First-principles data

compound  symmetry  system  method  volume [Å³/atom]
Ni8Zn  I4/mmm  -2% uniaxial strain along [110]  PET-OMat-S (machine-learned potential)  11.0
Nb4ZnC2As  #187  -1.5% biaxial strain in the (0001) plane  MACE-MPA-0 (machine-learned potential)  14.6